{"compound": "α-aluminum oxide", "system": "vanadium atom occupying an aluminum lattice site, charge -1, spin 3/2, about C3 symmetry, nucleus: O with 3 Al at 1.80 to 1.92 Å and 1 V at 2.03 Å, 2.03 Å from the atom with the most spin, mean of 3 alike", "method": "r2SCAN on HSE06 geometries", "remark": "in a test radical the isotropic part was over 25% off the all-electron value", "isotropic ¹⁷O HFCC [MHz]": -0.43, "¹⁷O anisotropic hfi parameter (A∥ − a)/2 [MHz]": 0.79}